Calculated properties

formula & symmetry & system & theory & remark & result \\
\hline
MgHfZn11 & P-1 & Li substituting for Zn (site 5 of 7), 1 in 22 & r2SCAN+SOC & doubtful: it includes the strain energy of another functional's geometry & ΔE_sub -0.2 eV \\
Cu4YP2 & No. 136 & - & HISS & - & DOS near E_F (about ±0.4 eV) 0.179 states/eV per atom \\
WTiO4 & P21 & (001) surface, 10.1 Å film & HISS+SOC & - & calculated direct gap E_g,dir 0.916 eV \\
LaFeSi2 & Cmcm & (100) surface, 8.2 Å film & BEEF-vdW & doubtful: it includes the strain energy of another functional's geometry & surface energy σ 1.6 J/m2 \\
Ge2Si & C2 & (100) surface, 8.3 Å film, hydrogen-capped & r²SCAN & doubtful: the cell isn't fully relaxed & ionization potential (IP) 5.3 eV \\
ScAg2In4 & P4/mmm & - & LDA & - & DOS near E_F (about ±0.4 eV) 0.378 states/eV per atom \\
Ni7CaSr2B2 & No. 12 & point defect Pt(Ni) (6-fold site), 1 out of 21 & r²SCAN & - & ΔE_sub -2.0 eV \\
potassium tetrafluoromanganate(III) (KMnF4) & No. 14 & (010) surface, film 11.5 angstroms in thickness & PBEsol+U & - & maximum site-projected spin moment 3.748 Bohr magnetons \\
PtZn3 & Pm-3m & neutral Pt vacancy, 32-atom cell, Zn-rich & HSE06 & doubtful: it includes the strain energy of another functional's geometry & formation energy E_f 0.1 eV \\
Sn3Co2 & No. 194 & (0001) surface, film 12.6 angstroms in thickness & r²SCAN & - & mean nearest-neighbor separation 2.531 Å; film thickness (nucleus to nucleus) 10.66 Å; minimum interatomic distance 2.435 Å \\
ScAl2B3N6 & Cm & - & MACE-MPA-0+D3(BJ) (machine-learned potential) & - & K_0 221 GPa \\
Ge7SiC4 & P3m1 & neutral Si-on-Ge antisite (site 5 of 7), 36-atom cell & rev-vdW-DF2 & - & DOS near E_F (about ±0.4 eV) 0.190 states/eV per atom \\
W2VGeSi5 & No. 42 & - & optB86b-vdW & - & DOS near E_F (about ±0.2 eV) 0.329 states/eV per atom \\
Ga2NiBa & No. 166 & (10-10) surface, film 3.6 angstroms in thickness & r²SCAN & - & DOS near E_F (about ±0.2 eV) 1.107 states/eV per atom \\
Y2SrTe4 & No. 63 & (010) surface, film 14.2 angstroms in thickness & HSE06 & - & mean nearest-neighbor separation 2.995 Å; film thickness (nucleus to nucleus) 13.99 Å; minimum interatomic distance 2.778 Å \\
pašavaite (Pb2Pd3Te2) & - & neutral point defect V(Pd) (10-fold site), pure-element reservoirs, 28-atom supercell & r²SCAN & - & formation energy E_f 0.8 eV \\
Mo2W4Ta3 & No. 164 & neutral point defect Ta(W) (next to 3 Mo, 4 Ta and 1 W), pure-element reservoirs, 36-atom supercell & PBEsol & - & formation energy E_f 0.0 eV \\
W3Ta2S8Se2 & No. 8 & free-standing 2D crystal, 2-layer & rVV10 & - & DOS near E_F (about ±0.2 eV) 0.274 states/eV per atom \\
SnAl5CaBa4 & No. 187 & neutral point defect Ba(i), pure-element reservoirs, 33-atom supercell & r²SCAN & - & formation energy E_f 2.3 eV \\
Au6CuAl2 & Fmmm & - & r2SCAN+SOC & - & DOS near E_F (about ±0.4 eV) 0.289 states/eV per atom \\
iron oxybromide (FeOBr) & No. 13 & neutral point defect V(Br), 24 atoms/cell & HSE06 & - & calculated HOMO-LUMO gap 1.101 eV; net spin magnetic moment per cell 1 Bohr magnetons; maximum site-projected spin moment 4.000 Bohr magnetons \\
HfSiC2 & No. 26 & (010) surface, film 12.4 angstroms in thickness & LDA & - & electron affinity (EA) 3.8 eV \\
Mg2AgAlS4 & I-42m & - & HSE06 & - & calculated direct gap E_g,dir 3.733 eV; hole conductivity effective mass (directional harmonic mean) 1.648 m₀ \\
Al2CrV3C2 & No. 156 & (11-20) surface, film 7.2 angstroms in thickness & SevenNet-l3i5 (machine-learned potential) & - & surface energy σ 2.8 J/m2 \\